{"formula": "Σ73 (1 1 12)[1-10] symmetric tilt grain boundary in bcc Ta", "xc": "r²SCAN", "nearest-neighbour Ta–Ta spacing (minimum) [angstrom]": 2.60}